Computed values

Within PBE, a film with its surfaces parallel to the (100) planes of HfO₂ (thickness of about 10 Å, with substitution of the outermost O by Se) is found to have an electron affinity of 5.0 eV.